DFT results

* ZrMoMn (Imma, #74): r2SCAN calculated band gap 0.00 eV
* Bi7NbSi8O28 (P1, #1): r2SCAN (remark: the magnetic order is undecided) magnetic moment 0.05 μB/atom
* Sc2(CN2)3 (R-3c), interstitial Al: r2SCAN (remark: with one Sc atom pushed out of its site, may include the filling of a band, with the framework broken) binding energy of one added Al atom -1.57 eV
* Sc2CoZn (P4/mmm, #123), (001)-oriented surface: r2SCAN (remark: on the Sc side of (001), next to Co and Sc) energy of H2's fragments side by side in r2SCAN -1.38 eV
* Zr36Pb12SiO11 (P2/m, #10), no spin: r2SCAN formation energy -1.19 eV/atom
* Au2AsP2 (C2/m), (111) surface: r2SCAN adsorption energy of whole NH3 in r2SCAN -1.11 eV
* MnGe2 (I4/mcm), (101) surface: r2SCAN (remark: on (101), next to Ge and Mn) energy of H2O's fragments side by side in r2SCAN 0.05 eV
* Sn6GeO8 (F-43m): r2SCAN+rVV10 magnetic moment 0.00 μB/atom
* Y7Cu16TiO32 (P1, #1): r2SCAN+U bulk modulus 175 GPa
* LaTeCl (Pnma, #62): r2SCAN+rVV10 magnetic moment 0.00 μB/atom
* Bi8CuIn3Nb4O28 (P1): r2SCAN calculated band gap 0.94 eV
* Co2AsTe2 (P63/mmc), (0001) surface, no spin: PBEsol surface energy 0.15 J/m2
* Mn3Fe3Ga2 (Pmmm, #47), (112)-oriented surface: RPBE adsorption energy of H by RPBE -0.808 eV
* ScCrO3 (Pnma): r2SCAN+U+rVV10 hole mass in the lightest direction 3.45 mₑ, hole mass in the heaviest direction 7.57 mₑ, distance from the holes' edge to the other spin's 0.00 eV, holes' distance to the next band at their edge 0.21 eV
* Al2GeTe (I-42d, #122), (110)-oriented surface: r2SCAN+rVV10 semilocal electron affinity 3.77 eV, semilocal ionisation energy 5.07 eV
* Cs4KBi4 (C2/m, #12), (001)-oriented surface: r2SCAN+rVV10 surface energy 0.27 J/m2
* HgCdAsCl (Pmma): r2SCAN+rVV10 shear modulus 10 GPa, Young's modulus 26 GPa
* CuMg3O4 (Pm-3m, #221): r2SCAN formation energy -2.42 eV/atom
* Sr5Ti2N6 (C2/c, #15): r2SCAN magnetic moment 0.00 μB/atom
* manganese monotelluride (F-43m, #216): r2SCAN+rVV10 density 4.91 g/cm³, cohesive energy 3.52 eV/atom [measured: MnTe (P63/mmc): cohesive energy 585 kJ/mol (heats of formation); MnTe (hexagonal, P63/mmc): density 6 g/cm³ (298 K)]
* CaMg2Bi2 (P-3m1, #164): HSE06 calculated least direct gap 1.06 eV, calculated band gap with spin-orbit coupling 0.45 eV, density 5.59 g/cm³, energy above competing phases -88 meV/atom [measured: density 5.8 g/cm³ (Al2CaSi2 type, direct density measurement)]
* AgIn3As2S2 (P-4m2, #115), (001)-oriented surface: HSE06, as a correction to r2SCAN+rVV10 ionisation energy by HSE06 5.70 eV, electron affinity by HSE06 at the most stable face 4.91 eV
* Zn(C4H6N2)(HPO3) (P212121): r2SCAN+rVV10 magnetic moment 0.00 μB/atom
* PbLaO (P4/nmm, #129), (102)-oriented surface: RPBE adsorption energy of OH by RPBE -1.60 eV
* Ta3Si (P4_2/n, #86): PBEsol volume 16.5 Å³/atom
* LaPtAl3 (I4mm, #107): r2SCAN magnetic moment 0.00 μB/atom
* TiNbTc2 (Fm-3m, #225): r2SCAN bulk modulus 234 GPa
* Mg4Rh7Ge6 (Im-3m, #229): r2SCAN magnetic moment 0.00 μB/atom
* Na2PdSe2 (Cmc21): HSE06+D3 calculated least direct gap 2.21 eV, calculated band gap with spin-orbit coupling 1.57 eV, density 4.96 g/cm³, energy above competing phases -43 meV/atom
* NaAgBi (P4/nmm, #129), neutral vacant Bi site (Va_Bi): r2SCAN+rVV10 change of the net moment by a vacancy 0.00 μB
* TiSn4O10 (P-1, #2): r2SCAN calculated band gap 2.59 eV
* SbP3O9 (Cc, #9): HSE06 formation energy -2.04 eV/atom